compound, symmetry, method, effective isotropic shear modulus μ [GPa], polycrystalline Young's modulus E [GPa], ν_iso, elastic tensor component C11 [GPa], elastic tensor component C12 [GPa], elastic tensor component C13 [GPa]
Cs₂W₃O₁₂Te, P6₃, revTPSS, 25.1, 64.1, 0.278, 148, 57.2, 23.6